First-principles data

With DFT-HSE06, we obtain for a trigonal SrLi2Se2(11-20) slab (P-3m1, trigonal) (d_slab = 8.6 Å) a VBM depth below vacuum of 5.35 eV. With PBEsol+SOC, we obtain for an orthorhombic cesium tetrabromogallate(001) slab (Pnma, orthorhombic) (d_slab = 10.0 Å) a VBM depth below vacuum of 7.02 eV. Calculations on the (11-20) surface of Al2BP2As (P3m1) (9.2 Å film) with DFT-PBEsol yield a VBM depth below vacuum of 5.18 eV. Calculations on a monoclinic BiLuO4(001) slab (P2/c, monoclinic) (d_slab = 10.8 Å) with DFT-PBEsol yield a VBM depth below vacuum of 7.26 eV.